Calculated properties

Sc₂InN(0001) surface (space group No. 194) / the study of adsorption in HSE06 (starting from r2SCAN's structures) / adsorption energy of CO by HSE06: -2.75 eV
Cs2NiFe(CN)6 (space group Fm-3m), (110) surface / the study of adsorption in HSE06 (starting from r2SCAN+rVV10's structures) / adsorption energy of CO by HSE06: -0.10 eV
MgAl2SiN4 (space group Pmn21), (010) surface, slab: large / the study of adsorption in HSE06 (starting from r2SCAN+rVV10's structures) / adsorption energy of CO by HSE06: -0.86 eV
delafossite PdRhO₂(011̄2) surface / the study of adsorption in HSE06 (starting from r2SCAN's structures) / adsorption energy of CO by HSE06: -1.617 eV